DFT results

With OFR2, we obtain for CsCl-type MnPd (under biaxial strain of +1.2% in the (001) plane) (remark: not the ground state; doubtful) a total energy per atom referenced to zero strain of -7.140 meV/atom.
With BEEF-vdW, we obtain for MgAg2HfSe4 (I-4) an average electron effective mass of 0.41 mₑ.
With HSE06@PBE, we obtain for LiF2H (R-3m) a computed band gap of 10.53 eV.
With r²SCAN, we obtain for Bi6Se5 (C2/m) a lowest q = 0 optical phonon frequency ν_opt (minus sign if imaginary) of -87.52 cm^-1.
Calculations on Te2Se (P63mc) (+3% axial strain along [0001] at fixed cross-section) with r2SCAN+D3(BJ) yield a total energy per atom referenced to zero strain of 2.248 meV/atom and a tension-positive uniaxial stress of 0.800 GPa.
With rev-vdW-DF2, we obtain for HfZrTiTe6 (Cm) (-1% uniaxial strain along [010]) an average volume per atom of 28.6 Å3/atom.
With GGA-PBEsol, we obtain for BaBiSe2F (P4/nmm) (+1% uniaxial strain along [110]) an average electron effective mass of 0.14 mₑ.
With BLYP, we obtain for MgScAlHfO6 (R3) (cell parameters taken from MgAlGaHfO6) a computed lowest direct bandgap of 4.749 eV.